1. α-cristobalite SiO2(101) surface with 4.9 single silanol groups per nm², band of the skeletal bend at CH bonded to two C (mixed with the C-C stretch of CH bonded to two C; skeletal bend at C bonded to two C and Si; the higher in wavenumber of 2 such; one mode per cell) at the reacting site after the step O-H* + SiPh(OMe)3 → O-SiPh(OMe)2* + MeOH, in-plane cell area of 1.6 nm²: r2SCAN+rVV10 (remark: the product may have lower forms) portion of the band attributable to the stated motion 47 %